Calculations on HfCrAl (space group Imma) with r²SCAN yield a largest on-site spin moment (sphere-integrated) of 2.81 μ_B and a total energy of the lowest non-AM ordering minus that of the lowest AM ordering of -90 meV per magnetic atom. Calculations on InZnNb₂ (space group I4/mmm, #139) with r²SCAN yield a Fermi-level density of states of 0.35 per eV per atom. Calculations on RbCr(SO4)2 (space group P-3) with r²SCAN+U yield a mean net atomic charge of Rb from Bader analysis of 0.92 e, a mean net atomic charge of Cr from Bader analysis of 2.02 e, a mean net atomic charge of S from Bader analysis of 4.11 e and a mean net atomic charge of O from Bader analysis of -1.39 e. With r²SCAN, we obtain for Ca2PdPt4Sb3 (space group P-4m2) an ε″ (interband, 0.5 eV) of 53, an ε″ (interband, 0.75 eV) of 30, an ε″ (interband, 1 eV) of 20, an ε″ (interband, 1.25 eV) of 16, an ε″ (interband, 1.5 eV) of 17 and an ε″ (interband, 2 eV) of 13. Calculations on ScGdBa₃S₆ (space group R-3c, #167) with r²SCAN+rVV10 yield a magnetization of 0.28 T. Calculations on Mn3Ni3As2P (space group P-62m) with r²SCAN yield a Ni NQCC (absolute value) of 4.43 MHz, a maximum nickel nuclear quadrupole resonance (NQR) frequency of 2.41 MHz, a principal EFG component V_zz at the As site of -2.90 ×10²¹ V/m², an asymmetry parameter of the electric field gradient at As of 0.05, an As NQCC (absolute value) of 21.8 MHz and a maximum arsenic nuclear quadrupole resonance (NQR) frequency of 10.9 MHz. Calculations on C₉H₁₀BrNO (space group Cc, #9) with r²SCAN+rVV10 yield a formation energy relative to the convex hull of 261 meV per atom, an atomization energy per atom of 4.74 eV/atom and a calculated density of 1.70 g/cm^3. With r²SCAN, we obtain for K2CeSi6O15 (space group C2/c) an enthalpy of formation of -3.02 eV/atom. Calculations on AgCN₄H₄ (space group P-1, #2) with r²SCAN+rVV10 yield an elastic shear modulus of 10.2 GPa, an E-modulus of 27.7 GPa, a Poisson ratio of 0.36, a calculated density of 3.20 g/cm^3, a bulk modulus of elasticity of 31.0 GPa and an A_U of 1.1. With r²SCAN, we obtain for RuNi₂Zr₃ (space group P4/mmm, #123) an absorption cross section per unit volume of a small sphere in water from 400 to 700 nm of 14 μm²/μm³ and an absorption cross section per unit volume of a small sphere in water from 700 to 1350 nm of 5.5 μm²/μm³. Calculations on Ta₂ScBa₃O₉ (space group P-3m1, #164) with r²SCAN yield a Fermi-level density of states of 0.21 per eV per atom. Calculations on VNb₃Se₆ (space group P6₃22, #182) with r²SCAN (remark: metallic, and in good metals electrons carry most of the heat) yield a bulk modulus divided by modulus of rigidity of 1.30, a longitudinal sound velocity v_L of 5.00 km s⁻¹, a transverse speed of sound of 3.08 km s⁻¹, an average acoustic velocity of 3.40 km s⁻¹, a Debye temperature of 371 K and a κ_ph,min of 0.83 W m⁻¹ K⁻¹.